Calculated properties

Crystal & Space group & Theory & net magnetization [Bohr magnetons per atom] \\
\hline
Al3Ir3La2 & No. 129 & DFT-r2SCAN & 0.00 \\
AcGe2Ru & No. 63 & DFT-r2SCAN & 0.00 \\
PdSn17Se36 & P-3m1 & r2SCAN+rVV10 & 0.00 \\
BaCuC & C2/m & DFT-r2SCAN & 0.00 \\